formula; space group; case; observed; theory; remark; result
indium orthovanadate; Cmcm; +0.75% [010]/[001] shear strain; -; DFT-PBEsol; -; calculated smallest direct gap 3.132 eV
Mg3Cd3Se5Te; P3m1; -0.8% uniaxial strain along [0001]; -; DFT-PBEsol; -; volume 28 Å³/atom
GaCoRe2; F-43m; using the Mn2CoGa cell parameters; -; DFT (LDA); -; "density of states within about 0.2 eV of the Fermi level 0.656 states/eV per atom; mean Fermi velocity 2.800 10⁵ m/s; spin polarisation near the Fermi level -1.64 %; largest spin moment on one atom 1.117 μB"
ordered Cd0.75Zn0.25Se; I-42m; -; -; hybrid DFT (HSE06); without LO-TO splitting; highest zone-center phonon frequency 199 cm-1
InZn2CuSr; Imm2; -; -; DFT-PBEsol; -; "lowest optical phonon at the zone centre (negative if imaginary) 82.55 cm⁻¹; electron-phonon coupling constant λ 0.468; electrons' mean free path at 300 K 7.549 nm"
antiperovskite tetramanganese nitride; Pm-3m; -; ordered moment 3.8 μB (for Mn, 1a site); DFT-PBEsol; -; "density of states within about 0.2 eV of the Fermi level 0.957 states/eV per atom; spin polarisation near the Fermi level 60.20 %; largest spin moment on one atom 3.065 μB"
AlB3N4; P-4m2; at p = 3 GPa; -; DFT-PBEsol; -; "lowest optical phonon at the zone centre (negative if imaginary) 278.8 cm⁻¹; mean lattice thermal conductivity at 300 K 243.9 W/(m K); lattice thermal conductivity across the c axis at 300 K 287.4 W/(m K); lattice thermal conductivity along the c axis at 300 K 157.0 W/(m K); mean lattice thermal conductivity at 300 K with a single isotope of each element 271.1 W/(m K)"
Ba2PtO4; Cmmm; -; -; hybrid DFT (HSE06); -; calculated band gap 2.0 eV
Al2InP2Sb; P3m1; under biaxial strain of +3.6% in the (0001) plane, other dimensions fixed; -; DFT-PBEsol; -; "density of states within about 0.2 eV of the Fermi level 0.070 states/eV per atom; energy relative to the unstrained cell 24.68 meV/atom; mean in-plane stress, positive in tension 4.305 GPa"
TlRbO; R3m; -; -; r2SCAN+D3(BJ)-ATM; without LO-TO splitting; highest zone-center phonon frequency 351 cm-1
Cu2SiO4; I-42d; -0.8% (001) biaxial strain; -; DFT (r2SCAN); -; "lattice constant a 6.982 Å; density 4.633 g/cm³; mean distance to the nearest neighbour 1.716 Å; shortest distance from Si to its first shell of neighbours 1.632 Å; longest distance from Si to its first shell of neighbours 1.632 Å"
AlZnPSe; R3m; -; -; DFT-PBEsol; -; "lowest optical phonon at the zone centre (negative if imaginary) 75.90 cm⁻¹; mean electronic relative permittivity 7.781; long-wavelength refractive index (mean over directions) 2.789"
ZrHf3CN3; Pm-3m; -; -; r2SCAN+SOC; -; volume 12 Å³/atom
K2P2SO5; Imm2; -; -; DFT (LDA); -; hole mass (harmonic mean over directions) 3.421 m_e
InCuNi2; P4/mmm; -; -; DFT-PBEsol; -; phonon-limited resistivity at 300 K 7 μΩ cm
ordered In0.6Al0.4P0.6As0.4; Imm2; under biaxial strain of +2% in the (001) plane, other dimensions fixed; -; PET-MAD-S 1.6 (machine-learned potential); -; "energy relative to the unstrained cell 8.784 meV/atom; mean in-plane stress, positive in tension 2.761 GPa"